At the r²SCAN level, ZrPtS$_4$ (P2/m, monoclinic) (biaxially strained by +0.75% in the (100) plane) shows a reciprocal of the direction-averaged inverse hole effective mass of 0.656 m_0.
According to GGA-PBE, YLuO$_3$ (R32, rhombohedral) (biaxially strained by -1% in the (11-20) plane) (remark: doubtful) has a reciprocal of the direction-averaged inverse hole effective mass of 1.963 m_0.
At the r²SCAN level, Mg$_5$Zn$_2$O$_7$ (C2/m, monoclinic) (+3% uniaxial deformation along [010]) shows a reciprocal of the direction-averaged inverse hole effective mass of 2.097 m_0, a strain energy per atom of 5.351 meV per atom and an axial stress under uniaxial loading (tensile positive) of 5.788 GPa.
According to r²SCAN+SOC, cubic SrSnO$_3$ (Pm-3m, cubic) (remark: doubtful) has a reciprocal of the direction-averaged inverse hole effective mass of 1.017 m_0.
According to r²SCAN, Ga$_5$AlAs$_6$ (R3, rhombohedral) has a reciprocal of the direction-averaged inverse hole effective mass of 0.171 m_0.
At the GGA-PBEsol level, ordered Ga$_{0.75}$Al$_{0.25}$As (I-42m, tetragonal) (+3% [100] uniaxial strain, lateral dimensions fixed) shows a reciprocal of the direction-averaged inverse hole effective mass of 0.080 m_0, a strain energy per atom of 6.790 meV per atom and an axial stress under uniaxial loading (tensile positive) of 3.161 GPa.
According to GGA-PBEsol, Cu$_2$InAlO$_4$ (C2/m, monoclinic) (biaxially strained by -0.5% in the (010) plane) (remark: doubtful) has a reciprocal of the direction-averaged inverse hole effective mass of 2.886 m_0.
According to revPBE+D3, MgCd2SeTe2 (P3m1) has a reciprocal of the direction-averaged inverse hole effective mass of 0.259 m_0, a G$_H$ of 9.91 GPa, a Hill Young's modulus E$_H$ of 27.58 GPa, an elastic constant C$_{11}$ of 59.25 GPa and an elastic constant C$_{12}$ of 35.30 GPa.
At the rVV10 level, GeSc$_4$Te$_7$ (P-3m1, trigonal) shows a reciprocal of the direction-averaged inverse hole effective mass of 0.402 m_0, a G$_H$ of 18.95 GPa, a Hill Young's modulus E$_H$ of 47.69 GPa, an elastic constant C$_{11}$ of 71.68 GPa and an elastic constant C$_{12}$ of 19.76 GPa.
According to GGA-PBE, Cs$_2$NaAuCl$_6$ (I4/mmm, tetragonal) (at 6 gigapascals) has a reciprocal of the direction-averaged inverse hole effective mass of 3.784 m_0.
According to GGA-PBEsol, InGaS3 (C2/m) (+1% biaxial strain in the (001) plane) (remark: doubtful) has a reciprocal of the direction-averaged inverse hole effective mass of 0.980 m_0.
According to PBEsol+U, KBiSn$_2$O$_6$ (C2/m, monoclinic) has a reciprocal of the direction-averaged inverse hole effective mass of 1.402 m_0.
According to r²SCAN, BaCaTiZrO$_6$ (F-43m, cubic) (remark: doubtful) has a reciprocal of the direction-averaged inverse hole effective mass of 1.245 m_0.
At the DFT-LDA level, CaMg$_3$O$_8$ (R-3, rhombohedral) shows a reciprocal of the direction-averaged inverse hole effective mass of 1.570 m_0.
At the rSCAN level, Pb$_3$CdSe$_4$ (C2/m, monoclinic) (biaxially strained by -1.5% in the (100) plane) shows a reciprocal of the direction-averaged inverse hole effective mass of 0.253 m_0, a strain energy per atom of 3.063 meV per atom and a mean in-plane stress σ$_∥$ (positive = tensile) of -1.180 GPa.
At the r²SCAN level, Li$_2$TiO$_3$ (C2/c, monoclinic) (biaxially strained by -2.4% in the (001) plane) (remark: doubtful) shows a reciprocal of the direction-averaged inverse hole effective mass of 1.284 m_0.